DFT results

Within r²SCAN+rVV10, Sn₂MoS₂Se₄ (P3m1) (at a pressure of 3 GPa) is found to have a cell length a of 3.600 Å, a c-axis length of 17.39 Å, a density of 6.069 g/cm³, an average nearest-neighbor distance ⟨dNN⟩ of 2.582 Å, a shortest Sn–neighbor distance in the first coordination shell of 2.554 Å and a longest Sn–X distance (X = first-shell neighbor) of 2.645 Å.
Within r²SCAN+rVV10, C₄H₁₅B₁₁Br₆Pb (P-1) is found to have a volume per atom of 13.5 Å^3/atom.
Within PBEsol, MoTi (P4/nmm) is found to have a volume per atom of 15.7 Å^3/atom.
Within HSE06+D3(BJ), Nb₂WS₄Se₂ (P-6m2) is found to have a computed band gap Eg of 0.00 eV.
In experiments on Hf2TlC (P63/mmc), a = 3.32, c = 14.63 Å (Cr2AlC type (H-phase)) and the density is 13.65 g/cm³ (M2AX (211 MAX phase), theoretical density from lattice parameters). Hf2TlC (P63/mmc) was studied in r2SCAN, where its cell length a equals 3.329 Å, its c-axis length equals 14.73 Å, its density equals 13.47 g/cm³, its average nearest-neighbor distance ⟨dNN⟩ equals 2.485 Å, its shortest Hf–neighbor distance in the first coordination shell equals 2.267 Å and its longest Hf–X distance (X = first-shell neighbor) equals 2.267 Å.
D03-ordered AlFe₃ ((111) in-plane biaxial strain of -2%) was studied in PET-OMat-S (machine-learned potential), where its E_strain equals 9.677 meV per atom and its ⟨σ∥⟩ (tension positive) equals -6.636 GPa.
Hg4SSeTe2 (P1) was studied in Stillinger-Weber (force field), where its aggregate shear-wave velocity VS equals 1.433 km/s and its elastic Debye temperature θD equals 154.5 K.
Within PET-OMat-S (machine-learned potential), Mg2Cd2ZnS5 (Imm2) is found to have a bulk modulus K of 56 GPa.
CuPtRh₃ (R3m) (at a pressure of 2.5 GPa) was studied in PBEsol, where its electronic density of states near the Fermi level (within about 0.2 eV) equals 1.347 states/eV per atom.
SnSc₄Se₃ (Cmmm) was studied in r2SCAN, where its elastic Debye temperature θD equals 362.1 K.
Within TM, VSn₂SSe₅ (P3m1) is found to have an electronic density of states near the Fermi level (within about 0.2 eV) of 0.379 states/eV per atom, a DOS spin polarization near EF of 77.61 % and a largest local magnetic moment (spin contribution) of 1.426 μ_B.
Within HISS+SOC, Sn₂Au₂Sr (P4/nmm) (remark: doubtful) is found to have an electronic density of states near the Fermi level (within about 0.2 eV) of 0.346 states/eV per atom.
Within PBEsol, VPd3 (Fmmm) is found to have a net spin moment of 0.00 μB per atom.
Within rev-vdW-DF2, V₂PSe₂ (R-3m) (in the unit cell of Ti₂PSe₂) is found to have an electronic density of states near the Fermi level (within about 0.2 eV) of 0.887 states/eV per atom, a DOS spin polarization near EF of 11.30 % and a largest local magnetic moment (spin contribution) of 0.211 μ_B.
Cu4Ge2TeSSe4 (Cm) (-1% biaxial strain in the (010) plane) was studied in PET-OMat-S (machine-learned potential), where its volume per atom equals 22.2 Å^3/atom.
AlIrNbLi (P-42m) ((100) in-plane biaxial strain of -0.8%) was studied in HSE06, where its volume per atom equals 14.5 Å^3/atom.